Calculated properties

When monoclinic Pb2Si3Ge3 [Cm] is calculated with r2SCAN+SOC (remark: doubtful: it includes the strain energy of another functional's geometry), the ΔE_mix vs. C2/m PbSi3 and C2/m PbGe3 is 13.62 meV per atom.